DFT results

Zn$_{4}$SSe$_{2}$Te (space group I$\bar{4}$)
functional: Stillinger-Weber (force field)
elastic constant C44: 38.85 GPa

Na$_{2}$TaNbO$_{6}$ (space group R$\bar{3}$)
functional: SevenNet-l3i5 (machine-learned potential)
elastic constant C44: 31.50 GPa
Poisson's ratio (Hill average): 0.315
longitudinal speed of sound in a polycrystal: 5.998 km/s
transverse speed of sound in a polycrystal: 3.117 km/s
elastic Debye temperature: 449.8 K

L10 NiCu (space group P4/mmm)
functional: EAM (force field)
elastic constant C44: 107.2 GPa
Poisson's ratio (Hill average): 0.281
longitudinal speed of sound in a polycrystal: 5.229 km/s
transverse speed of sound in a polycrystal: 2.886 km/s
elastic Debye temperature: 426.2 K

NiSn (space group Pm$\bar{3}$m)
functional: DFT-LDA
elastic constant C44: 6.29 GPa
Poisson's ratio (Hill average): 0.462
longitudinal speed of sound in a polycrystal: 4.094 km/s
transverse speed of sound in a polycrystal: 1.087 km/s
elastic Debye temperature: 149.2 K

ScAlO3 (space group R32)
functional: MACE-MPA-0 (machine-learned potential)
elastic constant C44: 88.81 GPa
Poisson's ratio (Hill average): 0.281
longitudinal speed of sound in a polycrystal: 9.112 km/s
transverse speed of sound in a polycrystal: 5.029 km/s
elastic Debye temperature: 766.1 K
experiment: ScAlO3 (perovskite, Pnma): longitudinal speed of sound = 10.08 km/s (isotropic aggregate), transverse speed of sound = 5.72 km/s (isotropic aggregate)

SrCa$_{2}$F$_{6}$ (space group I4/mmm)
functional: PET-MAD-S 1.6 (machine-learned potential)
elastic constant C44: 34.08 GPa
Poisson's ratio (Hill average): 0.286
longitudinal speed of sound in a polycrystal: 6.122 km/s
transverse speed of sound in a polycrystal: 3.351 km/s
elastic Debye temperature: 457.3 K

Mg$_{2}$LiPd$_{3}$In$_{2}$ (space group P$\bar{4}$m2)
functional: MACE-MPA-0 (machine-learned potential)
elastic constant C44: 54.20 GPa

CaCuSe2 (space group P4/mmm)
functional: SevenNet-0 (machine-learned potential)
elastic constant C44: 10.09 GPa
Poisson's ratio (Hill average): 0.407
longitudinal speed of sound in a polycrystal: 3.654 km/s
transverse speed of sound in a polycrystal: 1.444 km/s
elastic Debye temperature: 170.8 K

molybdenum (space group Im$\bar{3}$m)
functional: GGA-PBE
elastic constant C44: 101.0 GPa
Poisson's ratio (Hill average): 0.302
longitudinal speed of sound in a polycrystal: 6.452 km/s
transverse speed of sound in a polycrystal: 3.436 km/s
elastic Debye temperature: 455.5 K
experiment: C44 = 109.2 GPa (bcc, 298 K), Poisson's ratio = 0.3 (bcc, polycrystal, from sound speeds), longitudinal speed of sound = 6475 m/s (293 K), transverse speed of sound = 3.348 km/s (sample density 10.09 g/cm3), Debye temperature = 380 K (approximate value)

PbTiO$_{2}$Se (space group P4/mmm)
functional: MACE-MPA-0 (machine-learned potential)
elastic constant C44: 22.64 GPa
Poisson's ratio (Hill average): 0.283
longitudinal speed of sound in a polycrystal: 4.774 km/s
transverse speed of sound in a polycrystal: 2.627 km/s
elastic Debye temperature: 341.1 K

Co$_{3}$Pd (space group R$\bar{3}$m)
functional: EAM (force field)
elastic constant C44: 53.94 GPa
Poisson's ratio (Hill average): 0.349
longitudinal speed of sound in a polycrystal: 5.172 km/s
transverse speed of sound in a polycrystal: 2.492 km/s
elastic Debye temperature: 361.5 K

In$_{5}$Al$_{2}$P$_{4}$As$_{3}$ (space group R3m)
functional: PET-OMat-S (machine-learned potential)
elastic constant C44: 27.28 GPa